Simulation summary

Within r2SCAN+rVV10//rev-vdW-DF2, the reaction Me-amd* → CH3NC(CH2)NCH3* + H* on Si-terminated MnP-type RhSi(011) (axes b < a < c) (Me-amd: N,N'-dimethylacetamidinate) (remark: not checked against measurements) is found to have a reaction energy (each species adsorbed separately) of 0.67 eV.
Within r2SCAN+rVV10, the reaction HCl(g) → HCl(surface, split or whole) on HCl-dosed SiO2 (101) surface (α-cristobalite, initially 4.9 ≡Si-OH per nm², all single silanols) after adsorption of 0.6 HCl per nm² (in-plane supercell area: 1.63 nm2) (remark: not checked against measurements) is found to have a mean reaction energy (from zero up to this coverage) of -0.49 eV.
the dissociative (e,2e) reaction of gas-phase YCl3(PH3) leading to neutral YCl2(PH3) and the Cl⁺ ion was studied in PBE0-D3(BJ)//ωB97X-D3(BJ) (remark: not checked against measurements), where its thermochemical threshold energy at 0 K equals 18.55 eV.
An O atom (neighbours Ga at 1.92 Å (which has 5 O), In at 2.05 Å (5 O), In at 2.16 Å (6 O); 2.69 Å from the defect) at interstitial H (charge -1; as H on metal; nearest metals Zn at 1.5 Å, Ga at 2.1 Å, In at 2.6 Å, In at 3.2 Å and Ga at 3.5 Å) in amorphous In-Ga-Zn oxide (In:Ga:Zn = 2:1:1) was studied in r2SCAN ΔSCF (remark: not checked against measurements; a learned potential made the glass; usually not the lowest form at this charge; without the cell's charged background, about 0.2 eV higher per unit of positive charge), where its core-level O 1s binding-energy shift (relative to its element's mean in the defect-free film) equals -0.36 eV.
the reaction Si(CH3)2(N(CH3)2)* → Si(CH3)(N(CH3)2)* + CH3* on Mo(110) was studied in harmonic transition-state theory on optB88-vdW//rev-vdW-DF2 (remark: the same calculation in rev-vdW-DF2 missed its lab check on barriers), where its log10 of the forward rate constant in s⁻¹ (200 °C) equals 6.8, its log10 of the forward rate constant in s⁻¹ (300 °C) equals 7.9, its log10 of the forward rate constant in s⁻¹ (400 °C) equals 8.7 and its log10 of the backward rate constant in s⁻¹ (300 °C, per site at unit coverages) equals 3.9.
Within HSE06 ΔSCF on r2SCAN geometries, a Zn atom (neighbours O at 1.88, 1.88 and 1.89 Å; nearest metal Zn at 3.07 Å; 2.21 Å from the defect) at an O vacancy (charge +2; the missing O was bonded to 2 In and 2 Zn; nearest metals Zn at 2.2 Å, In at 2.3 Å, In at 2.4 Å, Zn at 2.5 Å and Zn at 3.4 Å) in InGaZnO4 (amorphous) (remark: not checked against measurements; a learned potential made the glass; without the cell's charged background, about 0.2 eV higher per unit of positive charge) is found to have a core-level Zn 2p binding-energy shift (relative to its element's mean in the defect-free film) of 0.50 eV.
rutile-type TiO2 with 2 Ge substituted for Ti per 8 formula units (one quasi-random supercell, fully relaxed lattice, P1 symmetry, parent rutile axes a ≤ b) was studied in DFT-PBEsol (remark: not checked against measurements; functionals disagree on whether it's polar; undoped rutile TiO2 comes out much too soft; includes local shifts around the defects), where its mean polar displacement of Ti along a equals 0.004 Å, its mean polar displacement of Ti along b equals 0.016 Å and its mean polar displacement of Ti along c equals 0.001 Å.
An O atom (bonded to 1 In, 1 Ga and 1 Zn; 3.14 Å from the defect) at an O vacancy (charge +2; the missing O was bonded to 1 In, 1 Ga and 2 Zn; nearest metals Zn at 2.1 Å, In at 2.5 Å, Ga at 2.6 Å, Zn at 2.7 Å and Zn at 3.5 Å) in a-In–Ga–Zn–O with cation ratio In:Ga:Zn = 4:2:3 was studied in DFT (r2SCAN) (remark: not checked against measurements; a learned potential made the glass; includes a lasting rearrangement of the glass; without the cell's charged background, about 0.2 eV higher per unit of positive charge; with the core hole its sign may differ), where its initial-state O 1s binding-energy shift (relative to its element's mean in the defect-free film) equals 0.49 eV and its initial-state O 1s binding-energy shift (relative to the same atom without the defect) equals 0.22 eV.
a single gas-phase pair of neutral Na and Zr atoms (state: lowest found, energy reference: free atoms) was studied in scalar-relativistic Hartree-Fock (remark: not checked against measurements), where its interaction energy (1.1 Å apart) equals 60.09 eV, its interaction energy (1.2 Å apart) equals 41.90 eV, its interaction energy (1.3 Å apart) equals 29.16 eV, its interaction energy (1.4 Å apart) equals 20.21 eV, its interaction energy (1.5 Å apart) equals 14.03 eV and its interaction energy (1.6 Å apart) equals 9.893 eV.
Within r2SCAN+rVV10, the reaction Mo(NtBu)2(NMe2)* + H2 → MoH(NtBu)(NHtBu)(NMe2)* on amorphous Si3N4 with 4.3 NH2 and 4.3 NH per nm², carrying the product of N-H* + Mo(NtBu)2(NMe2)2 → N-Mo(NtBu)2(NMe2)* + HNMe2 (2.33 nm² cell) (remark: one patch of a glass that a learned potential made; the slab has a lower form) is found to have a Bader charge of the reacting Mo atom at the transition state of 2.31 e and a Bader charge of the reacting N atom at the transition state of -1.21 e.
Within B3LYP-D4/C-PCM with 12 explicit outer waters, [Sb(HO2)2(OH)4]⁻ in aqueous solution (octahedral, singlet, ligand bound by 2 O, protonated at O ×2; ligand, in any protonation state: peroxide) is found to have a mean bond length from Sb to the ligand's O of 2.083 Å, a mean bond length from Sb to hydroxide of 2.007 Å, a number of hydrogen bonds donated to the outer waters of 3 and a number of hydrogen bonds accepted from the outer waters of 8.
Within r2SCAN+rVV10//rev-vdW-DF2, the reaction Co(acac)* + H* → Co* + Hacac* on Co/Si-terminated CoSi(100) (Hacac: acetylacetone (enol), acac: acetylacetonate) (remark: this method puts whole depositions too far uphill; the energy of spin polarization is rev-vdW-DF2's; the slab's lower magnetic state isn't used) is found to have a reaction energy (each species adsorbed separately) of 0.99 eV.
Within r2SCAN-D4//ωB97X-D3(BJ), the splitting of a free GaOF molecule into neutral GaF and O fragments (remark: not checked against measurements) is found to have a bond dissociation energy at 0 K of 3.00 eV.
9R Li (space group R-3m) was studied in RPBE + Boltzmann transport, where its phonon-limited resistivity at 373 K (along a) equals 12.5 μΩ cm, its phonon-limited resistivity at 373 K (along c) equals 11.8 μΩ cm and its phonon-limited resistivity at 373 K (averaged over directions) equals 12.2 μΩ cm.
O on As's site next to Si on As's site in zinc-blende GaAs (space group F-43m) (charge 0, atom: O with 3 Ga at 2.02 Å, part of the defect) was studied in PBEsol ΔSCF on r2SCAN geometries (remark: such values missed their lab check; one k-point can split like atoms by about 0.3 eV; less sure, as charge may have moved towards the hole), where its core-level O 1s binding-energy shift (relative to O on As's site at charge +1) equals -0.19 eV.
Pt(MeCp)Me3 adsorbed on AlN(0001), with NH2 on three in four of the top Al atoms and NH3 on the rest (coverage 1.00 per nm², intact) was studied in r2SCAN+rVV10 (remark: the slab has an unscreened polarization field), where its shortest nonbonded distance from adsorbate H to surface N equals 2.58 Å.